Simulation summary

AuAgGa2 (space group Fm-3m), at 3 GPa / PBEsol+D3(BJ) / calculated band gap E_g: 0.0 eV
Si2GeO6 (space group C222, No. 21), biaxially strained by -1% in the (001) plane / HSE06@PBE / calculated band gap E_g: 6.7 eV
ZnCdS2 (space group R3m, No. 160), uniaxially strained by -2.4% along [0001], zero transverse strain / HSE06@PBE / calculated band gap E_g: 2.4 eV
VTaO5 (space group P2/m, No. 10), at a pressure of 5 GPa / DFT (PBEsol) / calculated band gap E_g: 1.1 eV
W2Mo2SSe7 (space group P3m1), -2.4% biaxial strain in the (0001) plane, other dimensions held / PBE0@PBE / calculated band gap E_g: 1.7 eV
ZnBe3O3Se (space group Pm, No. 6), uniaxially strained by +1.5% along [100] / rSCAN / calculated band gap E_g: 0.7 eV
Cu2CdMgO4 (space group Pm, No. 6), ordered, space group Pm, 62% unlike pairs / r2SCAN meta-GGA / calculated band gap E_g: 0.0 eV
SrPbSn2O6 (space group P4/mmm) / DFT (PBE) / calculated band gap E_g: 1.0 eV